Computed values

compound & case & theory & remark & log₁₀ of the reaction probability per gas-surface collision at 300 °C, without blocking by the layer \\
\hline
decomposition of adsorbed Si₃H₈ to adsorbed SiH₃SiH₂SiH₂ and adsorbed H on silicon-terminated C54 TiSi₂(111) with 8.8 preadsorbed bromine atoms per square nanometer & 1.36 nm² cell & harmonic transition-state theory on optB88-vdW//rev-vdW-DF2 & the same calculation in rev-vdW-DF2 missed its lab check on clean surfaces' barriers; the layer has a lower arrangement that the search missed; the surface itself rearranges; counts from the reactant's rearranged layer; the top may be too high, as its layer is in a higher form than the reactant's; the search may have missed a lower arrangement of the layer; may include a further rebuilding of the surface; the layer is metastable & -20.8 \\
surface reaction TaBr₅_ad → TaBr₄_ad + Br_ad on Si-terminated TaSi₂(101̄2) in the presence of 6.5 coadsorbed I per nm² & 1.53 nm² cell & harmonic transition-state theory on rev-vdW-DF2 & this method missed its lab check on clean surfaces' barriers; the surface itself rearranges; the layer rearranges into a higher form than its reference, and a lower one may exist; the search may have missed a lower arrangement of the layer; only an estimate, as no saddle converged; may be too fast, as any rise to the separated fragments isn't counted & -13.4 \\
the reaction HCHO* → CH2* + O* on Rh(111) precovered with 2.5 Me-amd per nm² & 1.57 nm² cell, Me-amd: N,N'-dimethylacetamidinate & harmonic transition-state theory on RPBE//rev-vdW-DF2 & any barrier to entering the layer is left out & -12.7 \\
the reaction Si2H6* → 2 SiH3* on Si-terminated NbSi2(10-12) precovered with 5.2 I per nm² & 1.53 nm² cell & harmonic transition-state theory on optB88-vdW//rev-vdW-DF2 & the same calculation in rev-vdW-DF2 missed its lab check on clean surfaces' barriers; the layer rearranges into a higher form than its reference, and a lower one may exist; any barrier to entering the layer is left out; no saddle, and the path may rise further & -14.9 \\